Computed values

S diffusion along the Σ5 (310)[001] symmetric tilt grain boundary in fcc Ag was studied in DFT (PBEsol) (remark: the same calculation in r2SCAN missed its lab check), where its segregation energy from the Ag lattice interior, most stable bulk site as reference (negative = stable segregation) equals -0.59 eV.